Simulation summary

Task: estimate the DFT-PBE result for hexagonal WMoCo6 (#187) (+3% [11-20] uniaxial strain, lateral dimensions fixed) (remark: doubtful).
Answer: strain energy per atom 13.48 meV/atom

Task: estimate the PBE+D3(BJ) result for Au2AgGe (P-6m2).
Answer: computed band-gap energy 0.00 eV

Task: estimate the PET-OMAD-S (machine-learned potential) result for monoclinic Sc3InAl2N6 (#8) (remark: without LO-TO splitting).
Answer: highest optical phonon frequency at Γ 709 cm⁻¹

Q: What does DFT-PBEsol give for hexagonal vanadium diboride?
A: The DOS within ~0.2 eV of E_F is 0.413 states/eV per atom and the Fermi velocity averaged over the Fermi surface is 4.854 10⁵ m/s.

Q: What does PET-MAD-S 1.6 (machine-learned potential) give for monoclinic HfTi5N6 (#12) (+1.6% equibiaxial strain in (010), other strain components zero)?
A: The strain energy per atom is 8.818 meV/atom and the mean in-plane normal stress in the tension-positive convention is 8.533 GPa.

Q: What does DFT-PBE give for BaMn4B (Pnma)?
A: The largest local spin magnetic moment μ_spin is 3.260 μB.

Q: What does DFT-PBEsol give for orthorhombic BaSi (barium monosilicide) (#63) (pressurized to 1 GPa) (remark: doubtful)?
A: The Fermi velocity averaged over the Fermi surface is 2.981 10⁵ m/s.

Task: estimate the DFT (LDA) result for hexagonal W3Mn3Pt2 (#187).
Answer: DOS within ~0.2 eV of E_F 0.942 states/eV per atom

Task: estimate the DFT-PBEsol result for hexagonal YNi2Al3 (#191) (under biaxial strain of -4.5% in the (11-20) plane).
Answer: a-axis length 8.725 Å, cell parameter along the c axis 3.853 Å, calculated density 5.420 g cm⁻³, mean nearest-neighbour distance 2.469 Å, minimum first-shell distance around Ni 2.354 Å and maximum first-shell Ni–neighbour separation r_max 2.513 Å
In experiments on unstrained YNi2Al3 (HoNi2.6Ga2.4 type, P6/mmm), a = 9.02, c = 4.07 Å.

Task: estimate the PET-MAD-S 1.6 (machine-learned potential) result for CdHgTe2 (P3m1).
Answer: C44 11.29 GPa, VRH Poisson's ratio 0.341, aggregate compressional wave velocity V_P 2.933 km/s, speed of sound (shear waves, polycrystal) 1.441 km/s and θ_D from elastic constants 146.7 K

Q: What does DFT-PBEsol give for rhombohedral InGaAl2O6 (#146) (uniaxial [11-20] strain of -3%)?
A: The computed band-gap energy is 3.07 eV.

Q: What does DFT-PBEsol give for monoclinic Ti3PtSi4 (#6) (under biaxial strain of +3% in the (001) plane)?
A: The a-axis length is 5.072 Å, the unit-cell edge length b is 3.828 Å, the cell parameter along the c axis is 6.081 Å, the calculated density is 6.357 g cm⁻³, the mean nearest-neighbour distance is 2.509 Å and the minimum first-shell distance around Pt is 2.476 Å.

Task: estimate the DFT-r2SCAN result for monoclinic Si5GeN8 (#9) (sheared by +4.5% between the [001] and [010] axes).
Answer: computed band-gap energy 4.64 eV

Q: What does PBE+D3 give for GeSe2 (P42/nmc)?
A: The ΔH_f is -0.21 eV/atom.
As measured, GeSe2 (phase not stated) has a formation enthalpy of -93.2 kJ/mol (single crystal, 298.15 K, mean of two discrepant calorimetric methods, uncertainty 12 kJ/mol, fluorine combustion).

Q: What does DFT-r2SCAN give for trigonal CoAu2InSb (#156)?
A: The magnetic moment is 0.41 μB/atom.

Task: estimate the DFT-PBEsol result for full-Heusler CrCo2Al (+2.4% equibiaxial strain in (001), other strain components zero).
Answer: magnetic moment 0.75 μB/atom
Measurements on unstrained CrCo2Al (Fm-3m) find a saturation moment per atom of 0.388 μB.